Cl3 H3 S1 Se2 Zr3 [Cm] by r2SCAN (remark: doubtful: it includes the strain energy of another functional's geometry) => energy of mixing from ZrSHCl and ZrSeHCl in the R3m structure -0.136 meV/atom